| Compound | Space group | Method | Formation energy [eV/atom] |
|---|---|---|---|
| GaB2N2P | P3m1 | r2SCAN+SOC | -0.47 |